DFT results

gas-phase dissociative ionization e⁻ + TiCpCl2 → TiCpCl + Cl⁺ + 2 e⁻ by PBE0-D3(BJ)//ωB97X-D3(BJ) (remark: not checked against measurements) => minimum energy thermochemically required for the reaction at 0 K 17.38 eV
acetylacetone (enol) adsorbed on hydroxylated wurtzite ZnO(0001), with 5.6 bridging OH per nm², molecularly adsorbed at 0.92 per nm² by r2SCAN+rVV10 (remark: the slab has an unscreened polarization field; at best metastable, as a reacted form is lower in r2SCAN+rVV10; a bond of the surface opens) => surface deformation energy 3.12 eV, E(adsorbate in adsorbed geometry) − E(relaxed free adsorbate) 3.68 eV, interaction energy of the deformed adsorbate and surface -8.27 eV, nonlocal dispersion contribution to the adsorption energy -0.53 eV
reaction Ru(C6H6)(chd)* + O* → Ru(cyclo[CCHCHCHCHCH])(chd)* + OH* on Ru(0001), chd: 1,3-cyclohexadiene by harmonic transition-state theory on rev-vdW-DF2 (remark: this method missed its lab check on barriers) => log10 of the forward rate constant in s⁻¹ at 200 °C, per site at unit coverages -1.4, log10 of the forward rate constant in s⁻¹ at 300 °C, per site at unit coverages 1.1, log10 of the forward rate constant in s⁻¹ at 400 °C, per site at unit coverages 2.8, log10 kb (s⁻¹ per site, unit coverages) at 300 °C -14.5
the gas-phase dissociation Rh(acac)3⁻ → Rh(acac)2 + acac⁻, acac: acetylacetonato by ωB97M-V//ωB97X-D3(BJ) (remark: not checked against measurements) => ΔE_diss(0 K) 0.89 eV
the gas-phase dissociation SiHFBrI⁻ → SiFBrI + H⁻ by ωB97M-V//ωB97X-D3(BJ) (remark: not checked against measurements) => ΔE_diss(0 K) 3.98 eV
bare Cu(111) slab, reaction C6H6N* + H2O → aniline + OH* at a full inhibitor layer of aniline (bound by aniline → C6H6N* + ½ H2; 5.4 per nm²), slab cell with a surface area of 1.48 nm² by r2SCAN+rVV10 (remark: the reference surface relaxed to a lower form) => H–N separation at the saddle point for the bond that forms 1.31 Å, dTS(O–H) of the bond cleaved in the reaction 1.18 Å, shorter of the two scissile nitrogen–copper bond distances at the transition state 2.01 Å, longer of the two scissile N–Cu bond lengths in the TS geometry 3.13 Å, lower limit on the imaginary-mode wavenumber at the TS 899 cm^-1, zero-point energy correction to the transition-state energy relative to the separated reactants 0.00 eV
amorphous InGaZnO₄ (a-InGaZnO₄), In atom (neighbours O at 2.07, 2.13, 2.14, 2.17 and 2.34 Å; nearest metal Ga at 3.28 Å; 5.01 Å from the defect) at an O vacancy (charge +1; the missing O was bonded to 1 In and 3 Zn; nearest metals Zn at 1.9 Å, Zn at 2.1 Å, In at 2.1 Å, Zn at 2.5 Å and Ga at 3.3 Å) by LAK on r2SCAN geometries (remark: not checked against measurements; a learned potential made the glass; it may ionize in a larger cell; the isotropic part lacks core polarization; this form is never the stable one in HSE06) => isotropic hyperfine interaction with the indium-115 nucleus 132 MHz, smallest-magnitude principal value of the ¹¹⁵In hyperfine tensor 129 MHz, A_mid(¹¹⁵In) (hyperfine principal value of intermediate magnitude) 130 MHz, A_max(¹¹⁵In) (hyperfine principal value of largest magnitude) 135 MHz
the reaction MoOF* → MoO* + F* on Mo(110) by RPBE//rev-vdW-DF2 (remark: this method puts whole depositions too far uphill) => reaction energy for separately adsorbed reactants and products 0.72 eV
amorphous Ga2O3, O atom (bonded to 3 Ga; 2.48 Å from the defect) at interstitial H (charge -1; as a hydroxyl; nearest metals Ga at 2.4 Å, Ga at 2.4 Å, Ga at 2.8 Å, Ga at 3.0 Å and Ga at 3.3 Å) by LAK on r2SCAN geometries (remark: such values missed their lab check; a learned potential made the glass; metals trap two of the electrons, and in HSE06 such forms are almost never as stable as charge +1; includes a lasting rearrangement of the glass) => oxygen-17 quadrupolar coupling C_Q 4.51 MHz
amorphous multicomponent oxide with In, Ga and Zn cations in a mole ratio of 1:1:2, In atom (bonded to 5 O; 3.95 Å from the defect) at interstitial H (charge -1; as H on metal; nearest metals Zn at 1.7 Å, Zn at 1.7 Å, Zn at 2.7 Å, In at 2.9 Å and Zn at 3.0 Å) by r2SCAN (remark: not checked against measurements; a learned potential made the glass; usually not the lowest form at this charge; without the cell's charged background, about 0.2 eV higher per unit of positive charge; with the core hole its sign may differ) => In 1s binding energy shift in the initial-state approximation, relative to the In mean in the pristine film 0.55 eV, initial-state ΔBE(In 1s) vs. the same atom without the defect 0.06 eV
the gas-phase dissociative electron attachment e⁻ + ZrO(OH)2 → Zr(OH)2 + O⁻ by B2GP-PLYP-D3(BJ)//ωB97X-D3(BJ) (remark: not checked against measurements; a ground state's spin is unsure) => minimum energy thermochemically required for the reaction at 0 K 6.22 eV
initially bare TiN(100), then modified (N replaced by 3 Cl: 1.4 per nm²), recoil ejection of Cl from the surface, 0.71 nm² slab at 0 K, Cl launched along the outward normal from 0.95 Å below the top atom, 4 bonds to substrate Ti by r2SCAN molecular dynamics (remark: not checked against measurements; the fragment may still share charge with the slab where its flight was stopped; from the kinematics of one elastic head-on hit from behind, so not a sputtering threshold) => He ion energy required to give the threshold recoil in a head-on elastic collision 12.9 eV, Ne ion energy required to give the threshold recoil in a head-on elastic collision 5.10 eV, Ar ion energy required to give the threshold recoil in a head-on elastic collision 4.73 eV, Kr ion energy required to give the threshold recoil in a head-on elastic collision 5.64 eV, Xe ion energy required to give the threshold recoil in a head-on elastic collision 7.04 eV, electron energy at which the maximum energy transfer T_max equals the threshold recoil energy 71.2 keV
gas-phase protolysis Cu(Me-amd) + HCOOH → Cu(HCOO) + HMe-amd, HMe-amd: N,N'-dimethylacetamidine, Me-amd: N,N'-dimethylacetamidinate by PW6B95-D3(BJ)//ωB97X-D3(BJ) (remark: the same calculation in ωB97M-V missed its lab check on transition metals' reaction enthalpies) => enthalpy change from reactants to products at 298 K -33.6 kJ/mol
dissociation of SiI₄* into SiI₃* and I* on the Si-terminated (112) surface of tetragonal MoSi₂ precovered with 7.3 Si/nm², lateral cell area: 1.24 nm² by optB88-vdW//rev-vdW-DF2 (remark: not checked against measurements; the surface itself rearranges; the layer rearranges into a lower form than its reference; the search may have missed a lower arrangement of the layer) => reaction energy for separately adsorbed reactants and products -1.24 eV
gas-phase dissociation Te(vinyl)Cl → TeCl + C2H3 by ωB97M-V//ωB97X-D3(BJ) (remark: not checked against measurements) => energy required to break the bond at T = 0 K 2.57 eV
free-standing single layer of 2H-MoSe₂ with one Mo atom removed by HSE06 (remark: such sites, shapes and spins missed their lab check) => net spin polarization N_↑ − N_↓ in the +1 charge state 3 μB, net spin polarization N_↑ − N_↓ in the 0 charge state 4 μB, net spin polarization N_↑ − N_↓ in the -1 charge state 5 μB
Mn at the Σ5 (210)[001] symmetric tilt grain boundary in fcc Ir, substituting for Ir, 1.21 solute atoms per nm² by LDA + Landauer transport (remark: the same calculation in r2SCAN missed its lab check on pure metals' clean boundaries; what a magnetic solute adds depends strongly on the functional; may not be converged) => spin-up RA product 0.947 fΩ m², RA_↓ 0.977 fΩ m²
amorphous SiO₂ surface bearing 4.1 OH groups per nm², reaction Ru(chd)(CO)3 → Ru(chd)(CO)2* + CO (Ru(chd)(CO)3 = tricarbonyl(1,3-cyclohexadiene)ruthenium) at a full inhibitor layer of butylphosphonic acid (bound by BuPO3H2 + OH* → PC4H10O3* + H2O; 3.4 per nm²), less one molecule per cell,, slab cell with a surface area of 1.45 nm² by optB88-vdW//r2SCAN+rVV10 (remark: not checked against measurements; from a constrained structure, not a true saddle; one patch of a glass that a learned potential made; the slab has a lower form) => transition-state energy relative to the separated reactants 0.91 eV, activation barrier relative to the adsorbed state 2.02 eV, change in transition-state energy on inhibition, inhibited minus uninhibited, most favourable site on each surface 0.33 eV
(110) surface of CuI, reaction Cu* + I* + 2 CO(g) → Cu vacancy + CuI(CO)2(g) at a top Cu atom (originally bonded to 3 I), A = 1.52 nm² per surface cell by RPBE//r2SCAN+rVV10 (remark: not checked against measurements; includes a rearrangement of the surface; the vacancy's form may be peculiar to r2SCAN+rVV10) => overall energy of reaction per atom etched -0.30 eV
amorphous In-Ga-Zn oxide (In:Ga:Zn = 5:1:3), In atom (with a share of the trapped electrons; neighbours O at 2.10, 2.37 and 2.41 Å; nearest metal In at 3.01 Å; 1.69 Å from the defect) at an O vacancy (charge 0; the missing O was bonded to 3 In and 1 Zn; nearest metals In at 1.7 Å, In at 1.9 Å, Zn at 2.2 Å, In at 2.7 Å and In at 3.5 Å) by HSE06 ΔSCF on r2SCAN geometries (remark: not checked against measurements; a learned potential made the glass) => In 3d BE shift vs. mean In BE of the defect-free film -0.06 eV
reaction Rh(cod)(Cp)* → Rh(cod)* + (Cp)* on Rh(111) precovered with 10.2 H per nm², 1.57 nm² cell, cod: 1,5-cyclooctadiene by RPBE//rev-vdW-DF2 (remark: any barrier to entering the layer is left out; the saddle is mainly another motion than the bond's breaking) => Ea,app (from the gas-phase reactant) 1.22 eV
the gas-phase reaction NHCl2 → NCl2 + H by PBE0-D3(BJ) => d(N-H) to the leaving ligand in the reactant 1.018 Å, total Wiberg-Mayer bond order to the leaving ligand 0.86, relaxed force constant of the bond that breaks 675 N/m, atoms-in-molecules (AIM) charge on the leaving ligand in the reactant 0.42 e, De (frozen fragment geometries) 349 kJ/mol
La(NH₂)⁺ + NH₂⁻ channel in the electron-impact ion-pair dissociation of gas-phase La(NH₂)₂ by CCSD(T)//ωB97X-D3(BJ) (remark: not checked against measurements) => minimum energy thermochemically required for the reaction at 0 K 8.47 eV
gaseous Rh(NH2)2⁺, singlet, cation of: diamidorhodium by PBE0-D3(BJ)//ωB97X-D3(BJ) (remark: a ground state's spin is unsure) => triplet energy relative to the singlet (without ZPE) 0.03 eV, Eel(S = 2) − Eel(S = 0) 0.36 eV
aluminum nitride AlN in P6₃mc, ordered substitutional alloy with Si occupying 1/8 of the Al sites, WZ structure, P3m1 Al₇SiN₈ cell, charge state q = 0, (101̄0)[1̄21̄0] shear loading, other σij = 0 by HSE06 on r2SCAN geometries (remark: not checked against measurements; earlier instabilities weren't tested) => estimated ideal shear strength (ISS) at the peak strain from r2SCAN 18.1 GPa
amorphous In-Ga-Zn oxide (In:Ga:Zn = 2:1:3), O atom (bonded to 1 In, 1 Ga and 1 Zn; 3.88 Å from the defect) at interstitial H (charge +1; as a hydroxyl; nearest metals Zn at 2.3 Å, Zn at 2.3 Å, Zn at 2.7 Å, Zn at 2.7 Å and Ga at 2.8 Å) by LAK on r2SCAN geometries (remark: such values missed their lab check; a learned potential made the glass; the sign means little, as η is near 1) => oxygen-17 quadrupolar coupling C_Q 3.73 MHz
gaseous WFCl4, name: tetrachlorofluorotungsten by ωB97M-V//ωB97X-D3(BJ) => W 5d weight in the hole orbital created by vertical ionization 60 %, Cl 3p weight in the hole orbital created by vertical ionization 38 %, rms radius of the hole orbital for vertical ionization 1.8 Å
reaction cyclo[C(CH2CH3)(Si)CHCHCHCH]* → (EtCp)* + Si* on Ni/Si-terminated NiSi(010) (axes b < a < c) by optB88-vdW//rev-vdW-DF2 (remark: the same calculation in rev-vdW-DF2 missed its lab check) => forward activation barrier from the adsorbed reactant 0.51 eV
the gas-phase dissociative ionization e⁻ + InMe(O2CH) → In(O2CH)⁺ + CH3 + 2 e⁻ by PBE0-D3(BJ)//ωB97X-D3(BJ) (remark: not checked against measurements) => minimum energy thermochemically required for the reaction at 0 K 9.74 eV
amorphous HfO2 with 6.7 OH per nm², reaction [CH3S]* + Hf(NMe2)4 → NMe2* + [CH3S]Hf(NMe2)3 (Hf(NMe2)4 = tetrakis(dimethylamido)hafnium) at a full inhibitor layer of methanethiol (bound by MeSH + OH* → CH3S* + H2O; 3.3 per nm²), less one molecule per cell,, 1.19 nm² cell, gas at 10 Pa by transition-state theory on r2SCAN+rVV10 (remark: not checked against measurements; from a constrained structure, not a true saddle; in the adsorbed product the ligand only bridges to the surface; one patch of a glass that a learned potential made; the products lie above the transition state; with estimated vibrations) => base-10 logarithm of the per-site net rate in s⁻¹ at 150 °C, assuming no competing reactions 0.6, base-10 logarithm of the per-site net rate in s⁻¹ at 250 °C, assuming no competing reactions 1.0, base-10 logarithm of the per-site net rate in s⁻¹ at 350 °C, assuming no competing reactions 1.2
N on O's site in a stack of monoclinic HfO2(010) between TiN(001) electrodes, 4.3 Å from the electrode's outer plane at interface 1, in the monoclinic HfO2, at a site bonded to 3 Hf, 9.4×10¹³ per cm² by HSE06 (remark: one site in one model; includes another atom's leaving its site; includes a wider rearrangement of the stack; not checked against measurements) => E_f at the electrode's EF (N₂ and O₂ molecule references) 1.74 eV
In-Zn-O in the amorphous phase (In:Zn at. ratio 1:1), Zn atom (bonded to 5 O; 2.51 Å from the defect) at interstitial H (charge +1; as a hydroxyl; nearest metals Zn at 2.2 Å, Zn at 2.4 Å, Zn at 2.5 Å, In at 2.6 Å and In at 2.7 Å) by HSE06 on r2SCAN geometries (remark: such values missed their lab check; a learned potential made the glass; includes a lasting rearrangement of the glass) => ⁶⁷Zn quadrupolar coupling constant C_Q 12.1 MHz